TiB2 (P6/mmm), dissolved Au, rich limits set by the pure elements or spontaneous vacancies, ignoring other compounds
functional: RPBE on r2SCAN geometries
remark: not checked against measurements; may not be converged with the cell's size; this route is in doubt
equilibrium activation energy of diffusion as an interstitial, from its most stable site (Ti-rich): 8.64 eV
equilibrium activation energy of diffusion as an interstitial, from its most stable site (B-rich): 9.62 eV

hydroxylated m-ZrO2(-111) (4.5 μ-OH per nm²), band of the symmetric Mo-O stretch of O bonded to Mo and Zr (one mode per cell) at the reacting site after the step O-H* + MoO2Cl2 → O-MoO2Cl* + HCl, 1.3 nm² cell
functional: rev-vdW-DF2
remark: the product may have lower forms
mean length of the stretching bonds: 1.768 Å

gaseous Mn(allyl)2, name: bis(allyl)manganese
functional: G0W0@ωB97X-D3(BJ)//ωB97X-D3(BJ)
remark: not checked against measurements; a ground state's spin is unsure
binding energy of occupied level 19 (counted from the highest, with levels of like energy grouped): 14.3 eV
binding energy of occupied level 20 (counted from the highest, with levels of like energy grouped): 14.7 eV
binding energy of occupied level 21 (counted from the highest, with levels of like energy grouped): 15.9 eV
binding energy of occupied level 22 (counted from the highest, with levels of like energy grouped): 16.1 eV
binding energy of occupied level 23 (counted from the highest, with levels of like energy grouped): 16.3 eV
binding energy of occupied level 24 (counted from the highest, with levels of like energy grouped): 18.4 eV

monoclinic hafnium(IV) oxide (P21/c), Nb–N complex (Nb_Hf–N_i), charge 0, on the O site with 3 Hf at 2.04 to 2.14 Å
functional: DFT-r2SCAN
remark: such values missed their lab check
initial-state O 1s binding-energy shift from the perfect crystal (one atom 5.7 Å from the defect's centre): -0.17 eV

cubic ruthenium monosilicide (RuSi) (Pm-3m), unsupported (110) film with a thickness of 1.86 nm, made, 9 atomic layers, 300 K, current along [1-10]
functional: PBEsol on rescaled r2SCAN geometries
remark: not checked against measurements
ballistic conductance per width (Fermi level shifted by -0.2 eV): 12.3 G₀/nm
ballistic conductance per width (Fermi level shifted by -0.1 eV): 11.8 G₀/nm
ballistic conductance per width (Fermi level shifted by +0.1 eV): 10.5 G₀/nm
ballistic conductance per width (Fermi level shifted by +0.2 eV): 9.31 G₀/nm

Ru(acac)2(CO)2 adsorbed on Ru(10-15) precovered with 5.9 O per nm², 1.69 nm² cell, acac: acetylacetonate
functional: rev-vdW-DF2
remark: this method missed its lab check on clean surfaces; the layer rearranges into a higher form than its reference, and a lower one may exist; the search may have missed a lower arrangement of the layer
adsorption energy (negative if bound): -1.99 eV

hexagonal gallium mononitride, Fe–Be complex (Fe_Ga–Be_i), charge +2, spin 5/2, about Cs symmetry, nucleus: N with 1 Fe at 1.95 Å and 3 Ga at 1.95 to 1.96 Å, 1.95 Å from the atom with the most spin, mean of 2 alike
functional: r2SCAN on HSE06 geometries
quadrupole coupling eQVzz/h of ¹⁴N: -0.57 MHz
net spin on the atom (in its Voronoi cell): 0.204 electrons

body-centered tetragonal niobium(IV) oxide (I41/a), P atom occupying an O lattice site (PO), on the 16f site with 3 Nb neighbours at a mean 2.04 Å
functional: DFT-r2SCAN
remark: a lower state may be missing
unpaired electrons (charge +1): 0.0
unpaired electrons (charge -1): 0.0

wurtzite aluminium nitride, C–Ga complex (CN–GaAl), charge 0, spin 1/2, about C1 symmetry, nucleus: N with 4 Al at 1.89 to 1.92 Å, 3.01 Å from the atom with the most spin
functional: DFT-HSE06
isotropic ¹⁴N hyperfine coupling a: 6.90 MHz
axial ¹⁴N hyperfine coupling b (A∥ = a + 2b): 3.18 MHz
quadrupole coupling eQVzz/h of ¹⁴N: 0.32 MHz
field-gradient asymmetry η: 0.45
net spin on the atom (in its Voronoi cell): 0.058 electrons
net s spin on the atom (in its PAW sphere): 0.003 electrons

WC (P-6m2), WC-type structure, in uniaxial strain normal to (10-10), lateral lattice held
functional: DFT-r2SCAN
remark: not checked against measurements
ideal strength in uniaxial strain (first peak of the true stress): 75.8 GPa
engineering tensile strain at the peak stress: 21 %
ratio of the ideal strength to the longitudinal modulus: 0.103

β-Si3N4 (0001) facet functionalized with NH2 at 6.0/nm² and NH at 6.0/nm², O atom (in a molecule with no bond to the surface; bonded to C and Si; accepting an H bond from N; one of 3 alike) of intact adsorbed SiPh(OMe)3, coverage 0.67 per nm²
functional: r2SCAN+rVV10
bond length O-C: 1.42 Å
bond length O-Si: 1.63 Å
hydrogen-bond length from H to its acceptor (accepted from N): 2.07 Å
height above the adsorbate-free surface's top heavy atom: 2.5 Å

slab model of the monoclinic ZrO2 (-111) surface (P21/c, free-standing, 6 cation layers), 2×1 cell, bare, doped with 2 Al for Zr and 1 O vacancy per 89 Å² cell, dopants in the outermost cation layer
functional: r2SCAN on r2SCAN+rVV10 geometries
remark: not checked against measurements
solution energy (taking up corundum and giving off monoclinic ZrO2): 0.697 eV per Al
change on doping in the vacuum-level step (face near the dopants minus far face): -0.39 eV

(101) surface of α-cristobalite SiO2 with a single-silanol density of 4.9 nm⁻², Sn atom (in C6H18SbSi2Sn; bonded to Sb, and to O of the surface) of the adsorbed product of the step O-SnCl* + Sb(SiMe3)3 → O-Sn(Sb(SiMe3)2)* + SiMe3Cl (earlier: SnCl2 binds at O-H and loses Cl as HCl), coverage 0.61 per nm²
functional: r2SCAN+rVV10
remark: the product may have lower forms
bond length Sn-Sb: 2.84 Å
bond length Sn-O (to the surface): 2.04 Å
height above the adsorbate-free surface's top heavy atom: 1.2 Å

a-In–Ga–Zn–O with cation ratio In:Ga:Zn = 5:1:3, O atom (neighbours Zn at 1.98 Å (which has 4 O), In at 2.19 Å (5 O), In at 2.30 Å (4 O), In at 2.34 Å (6 O); 3.65 Å from the defect) at an O vacancy (charge 0; the missing O was bonded to 2 In and 2 Zn; nearest metals Zn at 1.5 Å, In at 1.9 Å, In at 2.0 Å, Zn at 2.9 Å and Zn at 3.5 Å)
functional: r2SCAN with half a core hole
remark: such values missed their lab check; a learned potential made the glass; the structure isn't a minimum in HSE06
shift of the onset of the O K-edge absorption (relative to the same atom without the defect): -0.32 eV
shift of the centroid of the O K-edge absorption (relative to the same atom without the defect): 0.03 eV

amorphous In-Ga-Zn oxide (In:Ga:Zn = 2:3:1), Ga atom (bonded to 4 O; 3.95 Å from the defect) at an O vacancy holding one H (charge +1; as H on metal; the missing O was bonded to 2 Ga and 1 Zn; nearest metals Ga at 1.7 Å, Zn at 2.2 Å, Ga at 2.2 Å, Zn at 2.8 Å and Ga at 3.2 Å)
functional: HSE06 on r2SCAN geometries
remark: such values missed their lab check; a learned potential made the glass; includes a lasting rearrangement of the glass
quadrupole coupling C_Q of ⁷¹Ga: 13.8 MHz

Hf on Pt's site in free-standing monolayer 1T-PtSe2
functional: DFT-HSE06
remark: such sites, shapes and spins missed their lab check
net spin moment (charge -1): 1 μB
distance from the Hf atom to its nearest neighbour, Se (charge -1): 2.55 Å
Bader charge of the Hf atom (charge -1): 2.12 e

a-In–Ga–Zn–O with cation ratio In:Ga:Zn = 3:2:1, Zn atom (bonded to 4 O; 3.62 Å from the defect) at an O vacancy (charge +2; the missing O was bonded to 1 In, 1 Ga and 1 Zn; nearest metals Ga at 2.2 Å, In at 2.5 Å, Zn at 2.6 Å, In at 3.1 Å and Ga at 3.5 Å)
functional: DFT-r2SCAN
remark: such values missed their lab check; a learned potential made the glass
quadrupole coupling C_Q of ⁶⁷Zn: 25.0 MHz
field-gradient asymmetry η: 0.64

CoCl2(10-14) carrying one additional CoCl2 formula unit, ligand transfer Cl* + Hacac → acac* + HCl, which hands acac to the added Co atom (originally bonded to 4 Cl), 1.49 nm² cell
functional: transition-state theory on HSE06-D3(BJ)//r2SCAN+rVV10
remark: r2SCAN+rVV10 missed its lab check on barriers; a higher saddle may lie on the way
log10 of the rate constant of crossing the barrier in s⁻¹ (from the adsorbed state, 150 °C): 4.8
log10 of the rate constant of crossing the barrier in s⁻¹ (from the adsorbed state, 250 °C): 6.2
log10 of the rate constant of crossing the barrier in s⁻¹ (from the adsorbed state, 350 °C): 7.2

a single Zn adatom on bare TaC(100)
functional: r2SCAN+rVV10
remark: this method missed its lab check on metal adatoms
adsorption energy from the free atom (negative if bound): -0.673 eV

elementary step CuO(cod)(ads) → CuO(ads) + cod(ads) on Cu(111), cod: 1,5-cyclooctadiene
functional: optB88-vdW//rev-vdW-DF2
remark: the same calculation in rev-vdW-DF2 missed its lab check; the saddle has no imaginary mode on a rigid slab
activation barrier from the adsorbed reactant: 1.05 eV

AlF3 adsorbate on the Al/Ru-terminated RuAl(110) facet
functional: RPBE//rev-vdW-DF2
remark: the same calculation in rev-vdW-DF2 missed its lab check on binding energies
harmonic free energy of adsorption at 10 Pa (200 °C): 0.27 eV
harmonic free energy of adsorption at 10 Pa (300 °C): 0.51 eV
harmonic free energy of adsorption at 10 Pa (400 °C): 0.75 eV

a-In–Ga–Zn–O with cation ratio In:Ga:Zn = 1:3:6, O atom (bonded to 1 In and 2 Ga; 3.85 Å from the defect) at an O vacancy (charge +2; the missing O was bonded to 1 Ga and 3 Zn; nearest metals Zn at 2.2 Å, Ga at 2.3 Å, Zn at 2.5 Å, Zn at 2.6 Å and Ga at 3.1 Å)
functional: DFT-r2SCAN
remark: not checked against measurements; a learned potential made the glass; includes a lasting rearrangement of the glass; without the cell's charged background, about 0.2 eV higher per unit of positive charge; with the core hole its sign may differ
initial-state O 1s binding-energy shift (relative to its element's mean in the defect-free film): 0.42 eV
initial-state O 1s binding-energy shift (relative to the same atom without the defect): 0.21 eV

cubic elemental tantalum (Ta) (Im-3m), random substitution of tantalum by molybdenum, 6.0 per 100 lattice sites
functional: r2SCAN on PBEsol geometries
rough share of the projected density of states at the Fermi level (on Ta): 96 %
rough share of the projected density of states at the Fermi level (on Mo): 4 %

a-In–Ga–Zn–O with cation ratio In:Ga:Zn = 5:1:6, H atom (of a hydroxyl; nearest O at 0.979 and 1.81 Å; its O has Zn at 1.94 Å (which has 4 O), In at 2.13 Å (3 O)) at interstitial H (charge -1; as a hydroxyl; nearest metals Zn at 2.6 Å, In at 2.7 Å, Ga at 2.8 Å, Zn at 2.8 Å and In at 2.8 Å)
functional: DFT-r2SCAN
remark: such values missed their lab check, which had only other elements; a learned potential made the glass; it may ionize in a larger cell; metals trap two of the electrons, and in HSE06 such forms are almost never as stable as charge +1
quadrupole coupling C_Q of ²H: 0.248 MHz
field-gradient asymmetry η: 0.09